According to ωB97M-V//ωB97X-D3(BJ), the gas-phase conversion of Ti(CH3)Cl3 to Ti(SiHCl2)Cl3 via silylation by SiH2Cl2 with release of CH4 (remark: not checked against measurements) has a singlet TS enthalpy relative to isolated reactants (T = 298 K) of 116.1 kJ/mol.
At the PBE0-D3(BJ)//ωB97X-D3(BJ) level, the gas-phase oxidative addition Ir(Me-amd)(CO)2 + CH4 → IrH(Me-amd)(CH3)(CO)2 (Me-amd: N,N'-dimethylacetamidinate) (remark: the same calculation in ωB97M-V missed its lab check on activation energies) shows a singlet TS enthalpy relative to isolated reactants (T = 298 K) of 144.2 kJ/mol.
According to PW6B95-D3(BJ)//ωB97X-D3(BJ), the ligand-exchange pathway from RuOF4 + SiH2I2 to RuOF3I + SiH2FI in the gas phase (remark: not checked against measurements) has a singlet TS enthalpy relative to isolated reactants (T = 298 K) of 13.6 kJ/mol.
According to PBE0-D3(BJ)//ωB97X-D3(BJ), the oxidative addition reaction RhCl(PF3) + HBr → RhHBrCl(PF3) in the gas phase (remark: the same calculation in ωB97M-V missed its lab check on activation energies) has a H(TS) − H(separated reactants) at 298 K on the triplet (S = 1) surface of -14.6 kJ/mol.
At the ωB97M-V//ωB97X-D3(BJ) level, the gas-phase oxidative addition of CH3CH2I to Ir(Me-amd)(CO), giving Ir(Me-amd)(C2H5)I(CO) (Me-amd: N,N'-dimethylacetamidinate) (remark: this method missed its lab check on activation energies; backside and radical paths weren't searched) shows a singlet TS enthalpy relative to isolated reactants (T = 298 K) of -50.0 kJ/mol.
At the PW6B95-D3(BJ)//ωB97X-D3(BJ) level, the gas-phase protolysis Cu(hfac)(cod) + HI → Cu(cod)I + Hhfac (Hhfac: hexafluoroacetylacetone (enol), cod: 1,5-cyclooctadiene, hfac: hexafluoroacetylacetonate) (remark: the same calculation in ωB97M-V missed its lab check on activation energies) shows a singlet TS enthalpy relative to isolated reactants (T = 298 K) of 5.1 kJ/mol.
At the CCSD(T)//ωB97X-D3(BJ) level, the gas-phase ligand exchange SiH2ClCH3 + BH3 → SiH3Cl + BH2CH3 (remark: not checked against measurements) shows a singlet TS enthalpy relative to isolated reactants (T = 298 K) of 61.7 kJ/mol.
At the PBE0-D3(BJ)//ωB97X-D3(BJ) level, the gas-phase protolysis Al(CH3CH(CH3)O)(CH3)2 + CH3CH2OH → Al(CH3CH2O)(CH3)2 + CH3CH(CH3)OH (remark: the same calculation in ωB97M-V missed its lab check on activation energies; the saddle lies below the separated products) shows a singlet TS enthalpy relative to isolated reactants (T = 298 K) of -72.0 kJ/mol.
According to CCSD(T)//ωB97X-D3(BJ), the gas-phase protolysis WO(OH)2Cl2 + H2O → WO(OH)3Cl + HCl (remark: the same calculation in ωB97M-V missed its lab check on activation energies; the saddle lies below the separated products; its basis overbinds saddles with such heavy atoms, so the barrier is probably too low) has a singlet TS enthalpy relative to isolated reactants (T = 298 K) of 1.8 kJ/mol.
At the ωB97M-V//ωB97X-D3(BJ) level, the gas-phase protolysis Mo((CH3)3CN)2(N(CH3)2)2 + N2H4 → Mo((CH3)3CN)2(N(CH3)2)(NH2NH) + HN(CH3)2 (remark: this method missed its lab check on activation energies) shows a singlet TS enthalpy relative to isolated reactants (T = 298 K) of 37.4 kJ/mol.
At the PBE0-D3(BJ)//ωB97X-D3(BJ) level, Al(CH3CH(CH3)O)(CH3)2 + PH3 → Al(CH3CH(CH3)O)(CH3)(PH2) + CH4 (gas phase) (remark: the same calculation in ωB97M-V missed its lab check on activation energies) shows a singlet TS enthalpy relative to isolated reactants (T = 298 K) of 77.9 kJ/mol.
According to r2SCAN-D4//ωB97X-D3(BJ), the gas-phase protolysis Rh(hfac)(CO)2 + HCOOH → Rh(HCOO)(CO)2 + Hhfac (Hhfac: hexafluoroacetylacetone (enol), hfac: hexafluoroacetylacetonate) (remark: the same calculation in ωB97M-V missed its lab check on activation energies; the saddle lies below the separated products; part of the path wasn't followed, so the barrier may be higher) has a singlet TS enthalpy relative to isolated reactants (T = 298 K) of 9.9 kJ/mol.